Simulation summary

compound & space group & case & method & remark & result \\
\hline
gas-phase dissociative ionization e⁻ + ZnEt(OtBu) → ZnEt + OtBu⁺ (rearranged) + 2 e⁻ & - & - & ωB97M-V//ωB97X-D3(BJ) & not checked against measurements & thermochemical threshold at 0 K 9.61 eV \\
pseudomorphic Re on Os(0001) & - & 2 monolayers & r²SCAN+rVV10 & - & surface work function 5.19 eV; nearest-neighbour distance between first-layer atoms and substrate Os atoms 2.73 angstrom; average Bader charge of the first-layer atoms 0.20 e; absolute Hirshfeld spin moment per atom of the top layer 0.00 Bohr magnetons; surface d-band center vs. EF, top layer -0.51 eV \\
Si & - & single vacancy adjacent to the chlorine interstitial, spin state with total moment 0 μB for defect charge +1 and 1 μB for defect charge 0 & DD-r²SCAN & may be a broken-symmetry spin state & configuration-coordinate difference ΔQ between the q = +1 and q = 0 equilibrium geometries 3.09 amu^½ Å; maximum atomic displacement between charge states +1 and 0 0.43 angstrom \\
Mg2Ga5 & I4/mmm & DFT-r2SCAN optimised crystal structure & r²SCAN + SOC & - & ballistic conductance per unit area across the (001) plane 0.286 ×10¹⁵ S/m²; ballistic conductance per unit area across the (100) plane 0.424 ×10¹⁵ S/m²; ballistic conductance per unit area across the (110) plane 0.415 ×10¹⁵ S/m²; ballistic conductance per unit area across the (101) plane 0.351 ×10¹⁵ S/m²; ballistic conductance per unit area across the (111) plane 0.373 ×10¹⁵ S/m² \\
bare W(110) & - & reaction [C5H7O2]* + Mo(NtBu)2(NMe2)2 → NMe2* + [C5H7O2]Mo(NtBu)2(NMe2)* (Mo(NtBu)2(NMe2)2 = bis(tert-butylimido)bis(dimethylamido)molybdenum) at a full inhibitor layer of acetylacetone (enol) (bound by Hacac → C5H7O2* + ½ H2; 2.7 per nm²), 1.48 nm² cell, gas at 10 Pa & transition-state theory on r²SCAN+rVV10 & not checked against measurements; a higher saddle may lie on the way; with estimated vibrations & Arrhenius Ea of the reaction from the adsorbed state at 250 °C 3.81 eV; lg(A/s⁻¹) for the forward reaction of the adsorbed reactant, T = 250 °C 9.3; base-10 logarithm of the unimolecular rate constant from the adsorbed state in s⁻¹ at 250 °C -27.4; log10 of the rate constant of the reverse reaction in s⁻¹ at 250 °C 0.5; log10 of the forward turnover frequency in s⁻¹ at 250 °C, neglecting the reverse reaction -35.5 \\
the gas-phase dissociative ionization e⁻ + Cu(OMe) → Cu⁺ + OCH3 + 2 e⁻ & - & - & r²SCAN-D4//ωB97X-D3(BJ) & not checked against measurements & thermochemical threshold at 0 K 10.73 eV \\
amorphous SiO2 & - & reaction Si-O + CH3OH → Si-OCH3 + H-O of one molecule with one Si-O bond, at one 1.64 Å bond picked for a low transition state, with the attacked Si bonded to 4 O, and the leaving O to 2 Si at an angle of 128° to the bond & r²SCAN on r²SCAN+rVV10 geometries & barely checked against measurements; a learned potential made the glass; probably about 0.2 eV too low, to judge by coupled cluster on molecules & E(TS) − E(free molecule) − E(empty glass) 0.52 eV; barrier height from the molecule's lowest-energy configuration adjacent to the bond 0.50 eV \\
a-Al2O3 & - & reaction Al-O + H2O → Al-OH + H-O of one molecule with one Al-O bond, average of 3 typical bonds & r²SCAN+rVV10 & barely checked against measurements; a learned potential made the glass; probably about 0.2 eV too low, to judge by coupled cluster on molecules; the search is unsure in glasses with a metal; many such bonds gave no path; at some sites the attacked bond doesn't fully break; at some sites it includes a lasting rearrangement of the glass; at some sites a higher saddle may lie on the way & E(TS) − E(free molecule) − E(empty glass) 1.93 eV \\